Simulation summary

- Ga4BP5 [I-4m2]: AM05 atomic volume 19 Å3/atom